| Formula | Space group | System | Functional | VBM depth below vacuum [eV] |
|---|---|---|---|---|
| GaIn2Sb3 (100) | I-4m2 | film thickness 4.6 Å | PBE | 4.8 |